First-principles data

GaCoMnTi [F-43m, no. 216] | vdW-DF2 | mean density of states in a window of roughly ±0.4 eV centred on EF: 1.080 states/eV per atom | spin polarization around the Fermi energy: -59.38 % | maximum site-projected spin moment: 0.981 μB